Calculated properties

Compound & Space group & Theory & Remark & Energy of mixing from Ra2SrS3 and Ra2SrSe3 in the Immm structure [meV/atom] \\
\hline
Ra₄Sr₂Se₅S & C2/m & optB88-vdW & doubtful: it includes the strain energy of another functional's geometry & 3.946 \\